Crystal & Space group & System & Theory & Remark & Result \\
\hline
alpha-quartz SiO$_{2}$ & No. 154 & Hf–Cu defect pair (Hf$_\text{Si}$–Cu$_\text{i}$), charge 0, spin 1/2, about C1 symmetry, nucleus: O with 1 Si at 1.59 Å and 1 Hf at 1.98 Å, 2.56 Å from the atom with the most spin & HSE06 & this charge is never the stable one & atomic p spin population ρ$_{p}$ (PAW sphere) 0.065 electrons \\
ZrCp(NMe2)3 adsorbed on bare Si0.5Ge0.5(100), with buckled dimers (p(2×2)) & - & coverage 0.82 per nm², intact & rev-vdW-DF2//r²SCAN+rVV10 & the same calculation in r2SCAN+rVV10 missed its lab check; partly dissociated, with a bond stretched by over 18%; one random arrangement of the alloy & adsorption energy, defined as E(adsorbate/surface) − E(surface) − E(free adsorbate) -2.69 eV \\
W$_{2}$N & No. 141 & free-standing wire, 0.8 nm across and running along [100],, 18 atoms per repeat, as W12N6, 300 K, current along the wire & r2SCAN & not checked against measurements; partly reconstructed from the ideal cut & ballistic Landauer conductance 4.38 G₀; ballistic conductance per unit cross-sectional area 0.670 ×10¹⁵ S/m²; ballistic conductance per unit area relative to bulk 0.762; CRTA conductivity divided by the bulk value at identical τ 0.461 \\
Ru interstitial in a-MgAl$_{2}$O$_{4}$ & - & charge +3, mean over cells' lowest sites & r2SCAN & a learned potential made the glass & Q$_{B}$(Ru) 1.49 e; net magnetic moment (spin) 2 μ_B \\
N diffusion along a Σ9 symmetric tilt grain boundary in bcc Mo with (221) boundary plane and [1$\bar{1}$0] tilt axis & - & - & PBEsol & the same calculation in r2SCAN missed its lab check & substitutional nitrogen energy relative to the most stable nitrogen state there 0.47 eV; E(N_i) − E(most stable N state there) 0.00 eV \\
amorphous In-Ga-Zn oxide (In:Ga:Zn = 3:2:1) & - & O atom (bonded to 2 In and 1 Ga; to 2 In and 2 Ga without the defect; 3.64 Å from the defect) at interstitial H (charge -1; as a hydroxyl; nearest metals Ga at 2.5 Å, In at 2.7 Å, In at 2.9 Å, In at 2.9 Å and In at 3.0 Å) & r2SCAN & such values missed their lab check; a learned potential made the glass; it may ionize in a larger cell; metals trap two of the electrons, and in HSE06 such forms are almost never as stable as charge +1; includes a lasting rearrangement of the glass & ¹⁷O quadrupole coupling C_Q (eQV_zz/h) 5.66 MHz; η (EFG) 0.85 \\
Si3N4 on the polar faces of Al0.25Ga0.75N & - & N dangling bond (backed by two Si) (charge +1; 3.4 Å into the amorphous Si3N4 from the interface at the N face (000-1) of Al0.25Ga0.75N; nearest its centre are N at 0.0 Å, N at 1.5 Å and Si at 1.8 Å) in a stack & PBEsol on HSE06 geometries & atoms' shifts narrowly missed their lab check; one small model of the interface; the defect has rebonded away from its first site & defect-induced N 1s BE shift in the initial-state approximation (one atom, 0.0 Å from the defect center) 2.04 eV; defect-induced N 1s BE shift in the initial-state approximation (one atom, 1.5 Å from the defect center) 1.31 eV; defect-induced Si 2p BE shift in the initial-state approximation (one atom, 1.8 Å from the defect center) 0.49 eV; defect-induced Si 2p BE shift in the initial-state approximation (one atom, 1.9 Å from the defect center) 0.39 eV; defect-induced N 1s BE shift in the initial-state approximation (one atom, 2.5 Å from the defect center) -0.02 eV; defect-induced Si 2p BE shift in the initial-state approximation (one atom, 2.6 Å from the defect center) -0.27 eV \\
amorphous In-Ga-Zn-O (In:Ga:Zn = 1:3:2) & - & 10 non-hydroxyl O atoms (those within 4 Å of the defect) at interstitial H (charge +1; as a hydroxyl; nearest metals Zn at 2.5 Å, Zn at 2.5 Å, In at 2.6 Å, In at 2.7 Å and In at 2.8 Å) & r2SCAN & not checked against measurements; a learned potential made the glass; without the cell's charged background, about 0.2 eV higher per unit of positive charge & mean O 1s ΔBE (initial state, same atoms, defective minus defect-free) 0.17 eV \\
the reaction SiH3CH3* → CH3* + SiH3* on Si-terminated tetragonal MoSi2(112) precovered with 19.4 Mo per nm² & - & 1.24 nm² cell & r²SCAN+rVV10//rev-vdW-DF2 & the same calculation in rev-vdW-DF2 missed its lab check on clean surfaces' barriers; an adsorbed state may be short-lived; it may split as it lands & E$_{TS}$ − E$_{IS}$, with the adsorbed reactant as initial state 0.35 eV \\
reaction CH$_{3}$NH$_{2}$* → CH$_{3}$* + NH$_{2}$* on Al/Cu-terminated θ-CuAl$_{2}$(101) & - & - & optB88-vdW//rev-vdW-DF2 & the same calculation in rev-vdW-DF2 missed its lab check & E$_{TS}$ − E$_{IS}$, with the adsorbed reactant as initial state 1.63 eV; transition-state energy relative to the gas-phase reactant 0.57 eV \\
reactant complex of the gas-phase protolysis MoH2Cp2 + CH3CH(CH3)OH → MoH(CH3CH(CH3)O)Cp2 + H2 & - & singlet & PBE0-D3(BJ)//ωB97X-D3(BJ) & not checked against measurements & relative enthalpy at 298 K (vs. separated reactants) -31.6 kJ mol⁻¹ \\
the gas-phase protolysis Sn(CH3)F3 + HF → SnF4 + CH4 & - & - & ωB97M-V//ωB97X-D3(BJ) & - & κ$_{Eckart}$ (highest TS, 100 °C) 2.9; κ$_{Eckart}$ (highest TS, 200 °C) 1.9; κ$_{Eckart}$ (highest TS, 300 °C) 1.5; κ$_{Eckart}$ (highest TS, 400 °C) 1.3 \\
In$_{2}$O$_{3}$ in the amorphous phase & - & O atom (bonded to 4 In; 2.75 Å from the defect) at an O vacancy holding one H (charge +1; as H on metal; the missing O was bonded to 3 In; nearest metals In at 2.1 Å, In at 2.2 Å, In at 2.3 Å, In at 3.1 Å and In at 3.2 Å) & r2SCAN & such values missed their lab check; a learned potential made the glass & ¹⁷O quadrupole coupling C_Q (eQV_zz/h) -2.29 MHz; η (EFG) 0.50 \\
O_i near the o-HfO$_{2}$(100)/a-SiO$_{2}$ interface & - & 4.8 Å into the amorphous SiO2 from interface 1, bonded to 2 Si at charge 0, bonded to 2 Si at charge -2 & HISS & one site in one model; a metastable level in HSE06; the defect moves or rebonds away from this site; its depth differs with its charge; the same calculation in HSE06 missed its lab check & position of the 0/-1 level above the valence-band top of orthorhombic HfO$_{2}$ 3.85 eV; position of the -1/-2 level above the valence-band top of orthorhombic HfO$_{2}$ 3.22 eV \\
α-AlF$_{3}$(01$\bar{1}$2) with one extra AlF$_{3}$ formula unit & - & ligand transfer F* + Zn(CH3)2 → CH3* + ZnF(CH3), which hands CH3 to the added Al atom (originally bonded to 5 F), 1.92 nm² cell & RPBE//r²SCAN+rVV10 & not checked against measurements & reactant adsorption energy before reaction (negative means binding) 0.36 eV; reaction energy from the separated reactants to the separated products 0.58 eV; final-state energy before desorption, relative to the separated reactants -0.15 eV; E$_{des}$ of the gaseous product 0.73 eV \\
W at the coincidence-lattice interface between Cu(111) and Si-terminated 3C-SiC(111) & - & one solute atom per 0.72 nm², matched at 13:9 surface cells, rotated by 13.9°, SiC strained by -1.4% and -1.4% & RPBE & the same calculation in r2SCAN missed its lab check; an idealized interface, with no sites tried inside the SiC; the conductor would break within itself first & change in ideal work of separation per segregant atom, Rice-Wang thermodynamic model, segregant on the Cu fracture surface (negative if embrittling) 0.90 eV \\
ordered In$_{0.25}$Al$_{0.75}$P & No. 215 & H-on-P substitution, an ordered alloy & r²SCAN with HSE06 band edges & - & zero-phonon energy for hole capture at a centre of charge +1 1.22 eV; d$_{FC}$ (hole capture, initial charge state +1) 0.90 eV \\
SiH$_{3}$N(CH$_{3}$)$_{2}$* dissociating to SiH$_{2}$N(CH$_{3}$)$_{2}$* + H* on Co/Si-terminated CoSi(100) at 0.6 iPr-dad/nm² & - & 1.56 nm² cell, iPr-dad: 1,4-diisopropyl-1,4-diazabutadiene & r²SCAN+rVV10//rev-vdW-DF2 & the same calculation in rev-vdW-DF2 missed its lab check on clean surfaces' barriers; the slab's lower magnetic state isn't used & transition-state energy relative to the gas-phase reactant -2.05 eV \\
4H-SiC & - & Mg–Si defect pair (Mg$_\text{Si}$–Si$_\text{C}$), 4H polytype, charge +3, spin 1/2, on the quasi-cubic site of C and the quasi-cubic site of Si, about Cs symmetry, nucleus: Si with 4 C at 1.88 to 1.93 Å, 2.93 Å from the atom with the most spin & HSE06 & the isotropic part lacks core polarization & ²⁹Si Fermi contact term -20.7 MHz; ²⁹Si anisotropic HFCC A$_{aniso}$ (A∥ = A$_{iso}$ + 2A_aniso) -1.87 MHz \\
bare wurtzite ZnO(10-10) & - & surface O atom (bonded to 3 Zn, and to Mo of the adsorbate; 0.1 Å above the adsorbate-free surface's top heavy atom) beside intact adsorbed MoO2Cl2, coverage 0.75 per nm² & r²SCAN on r²SCAN+rVV10 geometries & partly dissociated, with a bond stretched by over 18%; at best metastable, as a reacted form is lower & ground-state partial charge on O from Bader analysis -1.19 e; Q$_{Bader}$ of O (final state, incl. core-hole charge) -0.78 e \\
clean, 2×1-reconstructed (001) face of silicon & - & band of the Ge-B stretch of BH2 bonded to two Ge (the higher in wavenumber of 2 such; one mode per cell) at the reacting site after the step BH3(g) → BH2* + H* (at the two atoms of one dimer (bare Ge and bare Ge)), 2.4 nm² cell & rev-vdW-DF2 & not checked against measurements; the product may have lower forms & IR intensity per cell with the field normal to the surface 0.1 km/mol \\
amorphous In-Ga-Zn-O (In:Ga:Zn = 1:2:1) & - & O atom (bonded to 2 In and 1 Ga; 3.32 Å from the defect) at an O vacancy with one H 2.3 Å away (charge -1; as H on metal; the missing O was bonded to 1 In, 2 Ga and 1 Zn; the metals nearest to the vacant site are Ga at 1.6 Å, In at 1.7 Å, Ga at 2.5 Å, Zn at 2.6 Å and In at 3.7 Å) & r2SCAN & not checked against measurements; a learned potential made the glass; metals trap two of the electrons, and in HSE06 such forms are almost never as stable as charge +1; without the cell's charged background, about 0.2 eV higher per unit of positive charge; with the core hole its sign may differ & O 1s binding energy shift in the initial-state approximation, relative to the O mean in the pristine film -0.35 eV; change in the atom's initial-state O 1s binding energy on introducing the defect 0.02 eV \\
borophosphosilicate glass with three B and two P to 14 Si (modelled as Si28B6P4O75) & - & reaction P=O + H2 → P(H)-OH of one molecule with one P=O bond, at one 1.45 Å bond picked for a low product, with the attacked P bonded to 4 O, and the double bond's O to 1 P & rev-vdW-DF2 on r²SCAN+rVV10 geometries & barely checked against measurements; the glass is a bond-switching model; other bonds change too; probably about 0.2 eV too low, to judge by coupled cluster on molecules & barrier height ΔE‡ relative to the infinitely separated molecule and glass 2.05 eV; E$_{TS}$ − E(lowest state of the molecule beside the bond) 1.64 eV \\
non-crystalline In-Zn oxide of metal composition In:Zn = 5:1 & - & metal with a share of the trapped electrons at interstitial H (charge -1; with two electrons trapped on metals) & LAK on r²SCAN geometries & such values missed their lab check, which had only other elements; a learned potential made the glass; most sites may ionize in a larger cell; some sites aren't minima in HSE06; most sites include a lasting rearrangement of the glass; most sites are probably less stable than at charge +1 & average magnitude of C_Q = e²qQ/h for ¹¹⁵In over the 14 sites with In–O coordination number 5 244 MHz \\
pristine rutile GeO$_{2}$(110) & - & reaction Ge* + 2 AlCl3(g) → [2 Al in Ge's place, with 2 Cl adsorbed]* + GeCl4(g) at a top Ge atom (originally bonded to 5 O), 1.43 nm² cell & r²SCAN+rVV10 & not checked against measurements; sensitive to the slab's thickness; the new atom lies far from the old one's site & ΔE of the conversion reaction -4.91 eV \\
near-interface Si vacancy in Si$_{3}$N$_{4}$/Si(001) & - & 3.8 Å into the Si from interface 1 & HSE06 & one site in one model; a metastable level; the defect moves or rebonds away from this site; includes a wider rearrangement of the stack; the carrier is trapped on other atoms nearby; this method missed its lab check & E(+1/0) − E$_{V}$, with E$_{V}$ of Si 0.05 eV \\
hexagonal BN & - & N–H defect pair (N$_\text{B}$–H$_\text{i}$), at the measured lattice, charge 0, spin 1/2, about Cs symmetry, nucleus: B with 3 N at 1.45 to 1.48 Å, 2.51 Å from the atom with the most spin, mean of 2 alike & DD-PBE0 on HSE06 geometries & - & ¹¹B Fermi contact term A$_{iso}$ 9.23 MHz; dipolar hyperfine coupling T of ¹¹B (A∥ = a$_{iso}$ + 2T) 2.59 MHz; C$_{Q}$(¹¹B) 3.48 MHz; net unpaired spin inside the atomic Voronoi polyhedron 0.035 electrons \\
β-Si$_{3}$N$_{4}$ & No. 176 & O–H defect pair (O$_\text{N}$–H$_\text{i}$), on the N site with 3 Si neighbours at a mean 1.74 Å, net spin 1 μB at charge -1 and 0 μB at charge -2, in a metastable form at charge -1 & r2SCAN & one charge is never the lowest (negative U); it has rearranged away from the named sites; the pair isn't bound at some charges; one vibration describes it poorly; such barriers missed their lab check, and real ones can be far lower & electron capture barrier E$_{b}$ (classical, CCD, initial charge state q = -1) 0.09 eV; activation barrier for capture of an electron at charge -1, Marcus model 0.01 eV; classical hole-capture energy barrier from the crossing of the configuration-coordinate curves, initial charge -2 1.47 eV; nonradiative hole capture barrier in the Marcus approximation, charge state -2 before capture 0.32 eV \\
Mg diffusion along the coincidence interface of Cu(111) with O-terminated α-quartz SiO2(0001) & - & matched at 4:1 surface cells, rotated by 0°, SiO2 strained by 2.8% and 2.8% & PBEsol & the same calculation in r2SCAN missed its lab check; an idealized interface & energy of the Mg_Cu–V_Cu pair relative to the most stable Mg state there 0.00 eV; Mg interstitial(cy) energy relative to the Mg ground-state configuration there 0.66 eV \\
wurtzite GaN & - & Pt interstitial defect, charge +3, spin 1/2, about C1 symmetry, nucleus: N with 4 Ga at 1.98 to 2.03 Å and 1 Pt at 2.37 Å, 2.37 Å from the atom with the most spin & HSE06 & this charge is never the stable one & ¹⁴N principal hyperfine coupling constant (smallest in magnitude) 31.9 MHz; ¹⁴N HFC principal value A$_{ii}$ (second largest in magnitude) 32.0 MHz; largest-magnitude principal component of the nitrogen-14 hyperfine interaction 55.7 MHz; part of the ¹⁴N hyperfine constant a$_{iso}$ due to core-electron spin polarization -7.73 MHz \\
Ge vacancy near the interface of pseudomorphic Si on Si0.75Ge0.25(001) & - & 7.5 Å into the Si0.75Ge0.25 from interface 1, at a site bonded to 2 Ge + 2 Si & HSE06 & one site in one model; includes a wider rearrangement of the stack; this method missed its lab check & (+1/0) charge transition level above the VBM of Si$_{0.75}$Ge$_{0.25}$ 0.09 eV; distance below the Si$_{0.75}$Ge$_{0.25}$ CBM of the Fermi level at which charge states +1 and 0 have equal formation energy 0.92 eV; E(+1/0) − E$_{V}$, with E$_{V}$ of Si 0.25 eV; E$_{CBM}$(Si) − ε(+1/0) 0.73 eV; (0/-1) charge transition level above the VBM of Si$_{0.75}$Ge$_{0.25}$ 0.49 eV; distance below the Si$_{0.75}$Ge$_{0.25}$ CBM of the Fermi level at which charge states 0 and -1 have equal formation energy 0.52 eV \\
cubic GaAs & - & Si–vacancy defect pair (Si$_\text{Ga}$–Va$_\text{Ga}$), in its lowest form at each charge & DD-r²SCAN & - & lowest principal value of the elastic dipole tensor for q = -2, E$_{F}$ = E$_{VBM}$ (positive = expansive) -8.9 eV; intermediate principal double-force moment of the defect (elastic dipole, positive = expansive), charge -2, Fermi level at the top of the valence band -8.5 eV; largest principal elastic dipole component, q = -2, Fermi level referenced to and set at the VBM (positive sign for lattice dilation) -7.3 eV \\